First-principles data

K2Ag2ZrTe4 [C222] by DFT-HSE06 -> length of lattice vector a 6.512 Å, unit-cell parameter b 14.76 Å, lattice constant c 6.506 Å, calculated density 4.758 g/cm³, mean distance to the closest neighbouring atom 2.996 Å, average bond length from Ag to its 4 closest atoms 2.830 Å
Ti<sub>3</sub>MoC<sub>2</sub>N<sub>2</sub> [C2] by DFT-r2SCAN -> length of lattice vector a 6.055 Å, unit-cell parameter b 8.655 Å, lattice constant c 4.271 Å, calculated density 6.094 g/cm³, mean distance to the closest neighbouring atom 2.106 Å, average bond length from Ti to its 6 closest atoms 2.145 Å
ZrSn<sub>4</sub>S<sub>7</sub>Se<sub>3</sub> [P3m1], substitutional iodine impurity at the selenium site (site 1 of 3), site fraction 1/9 by r²SCAN+D3(BJ) -> length of lattice vector a 3.717 Å, lattice constant c 30.36 Å, mean dopant-site bond length (CN = 3) 3.032 Å, volume change per atom 1.635 %
manganese(IV) oxide [Fd-3m], substitutional antimony impurity at the manganese site, site fraction 1/8 by DFT-r2SCAN (remark: not the ground state) -> length of lattice vector a 8.124 Å, mean dopant-site bond length (CN = 6) 2.004 Å, volume change per atom 3.359 %
MgHgSn<sub>2</sub>As<sub>4</sub> [I-4] by DFT-r2SCAN -> length of lattice vector a 6.127 Å, lattice constant c 11.96 Å
Y<sub>3</sub>PtPd<sub>2</sub>Sn<sub>3</sub> [P31m] by DFT-r2SCAN -> length of lattice vector a 7.500 Å, lattice constant c 4.012 Å
HfTa2Nb2C5 [R-3m], W substituting for Ta, 1 in 8 by DFT-r2SCAN -> length of lattice vector a 3.184 Å, lattice constant c 38.88 Å, mean dopant-site bond length (CN = 6) 2.230 Å, volume change per atom -0.322 %
Sc<sub>6</sub>Ru<sub>5</sub>Sn [C2/m], substitutional lutetium impurity at the scandium site (9-fold site), site fraction 1/12 by DFT-r2SCAN -> length of lattice vector a 8.067 Å, unit-cell parameter b 13.66 Å, lattice constant c 4.588 Å, mean dopant-site bond length (CN = 9) 2.874 Å, volume change per atom 1.040 %